1. KTlInTiCl₆ in R3: PBEsol+DMFT maximum dynamically screened moment of a d shell in the paramagnetic state 0.995 μB, largest unscreened (instantaneous) d-shell local moment 1.400 μB
2. Mg₂Pd₃Cu₃ in Pmmm, substitutional Ag impurity at the Cu site (Ag_Cu) (next to 4 Cu, 4 Mg and 4 Pd), 1 of 12 replaced: PBEsol energy of substitution -0.12 eV
3. Zr₃GaN in Cmcm, substitutional H impurity at the N site (H_N), 1 of 6 replaced: PBEsol density of states within about 0.4 eV of the Fermi energy 0.677 states/eV per atom
4. La₃Y₂Se₆ in C2/m, substitutional Te impurity at the Se site (Te_Se) (next to 3 Y), 1 of 18 replaced: HSE06+D3(BJ) energy of substitution 0.88 eV
5. ScNbO4 in C2/m: PBEsol lowest optical phonon frequency at Γ (imaginary shown as negative) 82.20 cm-1
6. YRu2CP in Cmcm: r²SCAN length of lattice vector a 3.775 Å, b lattice parameter 10.97 Å, unit-cell parameter c 7.028 Å, calculated density 7.620 g/cm^3, average nearest-neighbor distance 2.120 Å, min. internuclear distance 1.853 Å
7. Be₂GeSiAs₃P in P1: vdW-DF-cx (remark: doubtful: it includes the strain energy of another functional's geometry) mixing enthalpy with respect to I4̄ Be₂GeSiP₄ and I4̄ Be₂GeSiAs₄ 3.517 meV per atom
8. WRh₂(001) in I4₁/amd, 11.5 Å thick: PBEsol surface formation energy 3.48 J/m2
9. Ga₂Al₃As₅(010) in Cm, 4.0 Å thick: HSE06 ionization energy 5.96 eV
10. HfZr₂MoC₄(010) in C2/m, 6.4 Å thick: HSE06 theoretical E_gap 0.00 eV
11. Ga₃Al₃N₄P₂ in P3m1, neutral N vacancy (V_N) (site 3 of 4), 36-atom simulation cell, with respect to the elemental phases: LDA (remark: doubtful: it includes the strain energy of another functional's geometry) E_form 4.25 eV
12. Ti₂Pd₂In, slab model of the (100) surface, ~11 Å thick, indexed on the ordered crystal's axes, outermost Pd replaced by Pt: PBEsol+DMFT theoretical E_gap 0.00 eV
13. Zn6S2SeTe3 in Cm: PET-OMat-S (machine-learned potential) ΔHf -0.59 eV atom⁻¹
14. Pt3Ga, (101) film, about 9 Å thick, with Co for the outermost Pt: HSE06 net magnetic moment μ 0.61 μB per atom
15. Pt3AuAs8 in R-3, neutral As vacancy (next to 1 As, 1 Au and 2 Pt), 24-atom cell: PBEsol density of states within about 0.4 eV of the Fermi energy 0.270 states/eV per atom
16. TaRh₂(010) in Cmmm, 11.9 Å thick: LDA (remark: doubtful: it includes the strain energy of another functional's geometry) surface formation energy 3.09 J/m2
17. Zr2Sn in I4/mmm, (001) surface, 14.3 Å film: r²SCAN average nearest-neighbor distance 3.021 Å, slab thickness d between the centres of the outermost atoms 12.59 Å, min. internuclear distance 2.988 Å
18. ZrNb2VN4 in Imm2, (100) surface, 4.5 Å film: r2SCAN+SOC (remark: doubtful: it includes the strain energy of another functional's geometry) surface formation energy 2.60 J/m2
19. VPt3 in Pm-3m, (311) surface, 7.0 Å film: MEAM (force field) surface formation energy 2.58 J/m2
20. Ir₃Ni in Pmmm: LDA density of states within about 0.2 eV of the Fermi energy 1.159 states/eV per atom, mean Fermi speed 3.397 10⁵ m/s
21. HgZn2S3, (11-20) film, about 8 Å thick (on the ordered crystal's own axes), with Te for the outermost S: HSE06 electron affinity χ 3.50 eV
22. Zn2In3 in P63/mmc, neutral Zn vacancy, 30-atom cell, Zn-rich: r2SCAN+D3(BJ)-ATM+SOC (remark: doubtful: it includes the strain energy of another functional's geometry) E_form 0.45 eV
23. CoNi3 in R-3m, (11-20) surface, 7.3 Å film: HSE06 theoretical E_gap 0.00 eV
24. Zn₄SSe₂Te(112̄0) in R3m, 10.0 Å thick: PBEsol electron affinity χ 3.77 eV
25. Cs2KRhF6 in Fm-3m: PBEsol ΔHf -2.40 eV atom⁻¹
26. TiNi₃Si₈ in R3̄m, substitutional Pd impurity at the Ni site (Pd_Ni) (site 2 of 2), 1 of 12 replaced: r2SCAN+rVV10 density of states within about 0.4 eV of the Fermi energy 0.357 states/eV per atom
27. SrCaPt₈B₂ in P3̄1m, neutral Pt vacancy (V_Pt) (13-fold site), 36-atom simulation cell, with respect to the elemental phases: HSE06 (remark: doubtful: it includes the strain energy of another functional's geometry) E_form 1.99 eV
28. SrCa₂Pd₂ in P4/mbm: PBEsol ΔHf -0.51 eV atom⁻¹
29. Sc3TiFe8 in R3m, neutral Sc vacancy (next to 12 Fe, 1 Sc and 3 Ti), 36-atom cell: r²SCAN (remark: doubtful) density of states within about 0.4 eV of the Fermi energy 0.708 states/eV per atom, spin polarisation near the Fermi level -42.24 %, net spin magnetization integrated over the cell 42.35 μB, maximum spin magnetic moment on a single atom 2.554 μB
30. Ti₂CSi in P6₃/mmc, substitutional Bi impurity at the Si site (Bi_Si), 1 of 8 replaced: PBEsol density of states within about 0.4 eV of the Fermi energy 0.389 states/eV per atom
31. Cd₂SnSiP₄ in I4̄: r²SCAN theoretical minimum direct band gap 1.577 eV
32. double perovskite Bi₂MnNiO₆ in P2₁/c, substitutional Sn impurity at the Bi site (Sn_Bi), 1 of 8 replaced: PBEsol net spin magnetization integrated over the cell 19 μB, maximum spin magnetic moment on a single atom 2.533 μB